LaMg7 (space group P-6m2) / r²SCAN / formation energy from the elements 0.03 eV per atom
ScZr2Ag (space group P4mm) / r²SCAN / formation energy from the elements -0.08 eV per atom
Sc8P3Te3Se (space group R-3m) / r²SCAN / electronic DOS at the Fermi energy 0.46 per eV per atom
Ti3GaO (space group Cmcm) / r²SCAN / ⟨q_Bader⟩(Ti) 1.08 e / ⟨q_Bader⟩(Ga) -1.74 e / ⟨q_Bader⟩(O) -1.50 e
Nd4Mg3Co2 (space group P2/m) / r²SCAN / electronic DOS at the Fermi energy 0.82 per eV per atom
BaAg7Al5 (space group Imm2) / r²SCAN / bulk modulus 81 GPa
Fe3RhIr (space group Cmcm) / r²SCAN / average Bader volume of Fe 10.5 Å^3 / average Bader volume of Rh 15.8 Å^3 / average Bader volume of Ir 18.6 Å^3
Ca4Mn2O7 (space group Cmce) / r2SCAN+U / Vzz at the Ca nucleus -3.96 ×10²¹ V/m² / asymmetry parameter η of the Ca EFG tensor 0.50 / Ca quadrupolar coupling magnitude 3.91 MHz / highest NQR transition frequency for Ca 0.816 MHz / Vzz at the Mn nucleus -2.64 ×10²¹ V/m² / asymmetry parameter η of the Mn EFG tensor 0.83
Hf2TiNiPd3As4 (space group Pm) / r²SCAN / ⟨q_Bader⟩(Hf) 1.75 e / ⟨q_Bader⟩(Ti) 1.45 e / ⟨q_Bader⟩(Ni) -0.12 e / ⟨q_Bader⟩(Pd) -0.53 e / ⟨q_Bader⟩(As) -0.81 e
BaPa4O10 (space group I4/mmm) / r²SCAN / electronic DOS at the Fermi energy 0.30 per eV per atom
Sr2AuIn8 (space group P4/mmm) / r²SCAN / ⟨q_Bader⟩(Sr) 1.25 e / ⟨q_Bader⟩(Au) -1.10 e / ⟨q_Bader⟩(In) -0.17 e
Ta2V3Co (space group R-3m) / r²SCAN / site-projected magnetic moment of Ta 0.03 μB / site-projected magnetic moment of V 0.13 μB / site-projected magnetic moment of Co 1.12 μB
RbKMoS4 (space group P21/m) / r2SCAN+rVV10 / formation energy from the elements -1.12 eV per atom
La4Sn2As (space group I-42d) / r²SCAN / formation energy from the elements -1.11 eV per atom
InTi3N2 (space group P63/mmc) / r²SCAN / (ρλ)_max (worst transport axis) 22.0 ×10⁻¹⁶ Ω m²
K2CdBr2F2 (space group I4/mmm) / r2SCAN+rVV10 / energy separation ΔE to the next valence band 0.00 eV